Simulation summary

sodium lanthanum manganese oxide (NaLaMn2O6) [P4/mmm], uniaxial strain ε = -1.6% along [110] by PBEsol (remark: not the ground state; doubtful) => electronic density of states near the Fermi level (within about 0.2 eV) 0.168 states/eV per atom, spin polarization near EF 97.95 %
BAlAsSb [Pmm2] by r²SCAN => electronic density of states near the Fermi level (within about 0.2 eV) 0.040 states/eV per atom
InNbS3, sheet by PBEsol+SOC (remark: doubtful) => electronic density of states near the Fermi level (within about 0.2 eV) 0.365 states/eV per atom
tungsten hafnium silicide (WHfSi2) [Pmc2_1] by LDA => electronic density of states near the Fermi level (within about 0.2 eV) 0.608 states/eV per atom
Ga4Sb3As [R3m] by PBE (remark: doubtful) => electronic density of states near the Fermi level (within about 0.2 eV) 0.034 states/eV per atom
PtAuAg2Zn4 [Pmmm] by revPBE => electronic density of states near the Fermi level (within about 0.2 eV) 0.288 states/eV per atom
hafnium vanadium nitride (Hf3V2N5) [Immm] by PBEsol => electronic density of states near the Fermi level (within about 0.2 eV) 0.536 states/eV per atom, spin polarization near EF 30.60 %, highest spin moment of any atom 1.117 Bohr magnetons
L11 NiCu [R-3m], -2.4% uniaxial strain along [1-100] by WC (remark: doubtful) => electronic density of states near the Fermi level (within about 0.2 eV) 0.798 states/eV per atom
intermetallic Cu2CoAl [P3m1] by revTPSS => electronic density of states near the Fermi level (within about 0.2 eV) 0.684 states/eV per atom, average electron speed at the Fermi level 3.712 10⁵ m/s
intermetallic Fe2PtNi [Pmm2] by r²SCAN => electronic density of states near the Fermi level (within about 0.2 eV) 0.838 states/eV per atom, average electron speed at the Fermi level 3.157 10⁵ m/s, spin polarization near EF -66.37 %, highest spin moment of any atom 3.020 Bohr magnetons
A15 SnV3 by PBE => electronic density of states near the Fermi level (within about 0.2 eV) 1.492 states/eV per atom
Mo6BC3 [Amm2] by PBEsol => electronic density of states near the Fermi level (within about 0.2 eV) 0.563 states/eV per atom